Simulation summary

Task: estimate the r2SCAN result for Hf3InB2 in P63/mmc.
Answer: ρ 10.75 g/cm3, atomization energy per atom 6.15 eV/atom and density of states at the Fermi energy 0.456 per eV per atom

Task: estimate the r2SCAN result for a V_{Ir}^× center in Ca2Ir in I4/mcm.
Answer: total magnetic moment change ΔM upon vacancy formation 0.00 μB

Q: What does PBEsol give for Hf3Ti2Ge3 in P63/mcm?
A: The net spin moment is 0.00 μB per atom.

Task: estimate the r2SCAN result for a N_{i} center in In2Te in P-3m1.
Answer: binding energy of a single interstitial N atom -0.88 eV, ΔV on adding one N atom 12.5 Å3 and change in total magnetic moment of the cell on adding one N atom 0.00 μB

Task: estimate the r2SCAN result for K2TlGdI6 in C2 (remark: the magnetic order is undecided).
Answer: maximum local magnetic moment 7.01 μB, volume magnetization μ_0M 0.17 T and energy of the lowest non-ferromagnetic order relative to the ferromagnetic state 0.0 meV per magnetic atom

Task: estimate the r2SCAN result for the (0001) surface of δ-WN.
Answer: r2SCAN-calculated hydrogen adsorption energy ΔE_H -0.53 eV, r2SCAN-calculated sulfur adsorption energy ΔE_S -2.65 eV and E_ads(H) − E_ads(S) (r2SCAN) 2.12 eV

Task: estimate the r2SCAN+rVV10 result for the (101) surface of Sr3Al2P4 in C2/c.
Answer: ionisation energy 3.90 eV

Task: estimate the the study of doping limits (r2SCAN, against HSE06's band edges) result for BaSeO3 in P21/m.
Answer: Fermi-level limit for hole doping, measured upward from the top of the valence band 0.59 eV and CBM energy minus n-type Fermi-level pinning energy 0.93 eV

Task: estimate the r2SCAN result for interstitial B in L12 Ni3Ge in Pm-3m.
Answer: binding energy of a single interstitial B atom -0.30 eV, ΔV on adding one B atom 9.2 Å3 and change in total magnetic moment of the cell on adding one B atom -1.53 μB

Task: estimate the r2SCAN result for the (10-12) surface of Ce2Ru3Ir3B4 in P6/mmm.
Answer: γ_surf 2.29 J/m²

Task: estimate the r2SCAN result for a V_{Fe}^× center in L10 FePt in P4/mmm.
Answer: total magnetic moment change ΔM upon vacancy formation -1.93 μB

Task: estimate the r2SCAN+rVV10 result for SrAg2 in Imma.
Answer: bulk modulus B 50 GPa

Q: What does r2SCAN+rVV10 give for the (103) surface of Sc3SeS2 in Immm?
A: The workfunction is 2.92 eV.

Task: estimate the r2SCAN result for NaBa3O in P63/mmc.
Answer: cell volume per atom 41.8 Å³ per atom

Q: What does r2SCAN give for the (0001) surface of Ti3C2As in P63/mmc?
A: The workfunction is 5.02 eV.

Q: What does r2SCAN+rVV10 give for the (101) surface of SrZrTe3 in Pnma?
A: The ionisation energy is 4.90 eV.

Q: What does r2SCAN give for Ti4NbTe8 in C2/m?
A: The cell volume per atom is 26.7 Å³ per atom.

Task: estimate the band alignment in G0W0 (on r2SCAN's bands) result for the (0001) surface of Ag2HgI2 in R-3m.
Answer: G0W0 ionization potential 7.27 eV and EA (G0W0, most stable surface) 4.88 eV

Task: estimate the the study of doping limits (r2SCAN+rVV10, against HSE06's band edges) result for As2S3 in P21/c.
Answer: CBM energy minus n-type Fermi-level pinning energy 0.37 eV, Fermi-level limit for hole doping, measured upward from the top of the valence band 0.07 eV and higher of the two doping limits, each measured into the gap from its band edge 0.37 eV

Q: What does r2SCAN+U give for Sr9Ni7O21 in R-3c?
A: The shear modulus is 61 GPa and the Young's modulus is 157 GPa.

Q: What does r2SCAN give for FeCu3Al6 in P3m1?
A: The formation enthalpy is -0.23 eV/atom.

Q: What does r2SCAN give for the (221) surface of W3Al in Pm-3n?
A: The γ_surf is 3.39 J/m².

Task: estimate the r2SCAN+rVV10 result for Cu2InSe3 in Cc.
Answer: formation enthalpy -0.43 eV/atom

Q: What does r2SCAN give for chalcopyrite MgGeAs2 (gap: HSE06, wavelength: 589, thickness: 500)?
A: The calculated Kane energy parameter of the lowest vertical band-to-band transition is 4.32 eV.

Q: What does r2SCANh give for Ca7PbNb16O32 in Cm?
A: The net spin moment is 0.00 μB per atom.

Q: What does r2SCAN+rVV10 give for Sc4GeSe3 in I4/mmm?
A: The Wulff shape elongation is 1.05, the flatness of the equilibrium crystal shape is 1, the weighted surface energy γ̄ (Wulff shape) is 0.803 J/m², the 5 nm particle formation energy is -1.541 eV/atom and the sphericity of the Wulff shape is 0.82.

Task: estimate the HSE06 result for AgMg2GaSe4 in Pmn21.
Answer: cell volume per atom 25.8 Å³ per atom

Task: estimate the r2SCAN result for Zr2SiSb3 in P-4m2.
Answer: shear modulus 62 GPa and Young's modulus 154 GPa

Q: What does r2SCAN+rVV10 give for MgHgTe2 in P-4m2?
A: The weighted surface energy γ̄ (Wulff shape) is 0.32 J/m², the percentage of total facet area from the dominant form in the equilibrium morphology is 31 %, the flatness of the equilibrium crystal shape is 1.443, the Wulff shape elongation is 1, the sphericity of the Wulff shape is 0.89 and the 5 nm particle formation energy is -0.488 eV/atom.

Q: What does r2SCANh give for Zn8Ga15SbO32 in R-3m?
A: The formation enthalpy is -1.96 eV/atom.

Task: estimate the r2SCAN result for ZnHf3N2 in P63/mmc.
Answer: shear modulus 98 GPa and Young's modulus 250 GPa

Q: What does r2SCAN give for Na4WO5 in P-1?
A: The net spin moment is 0.00 μB per atom.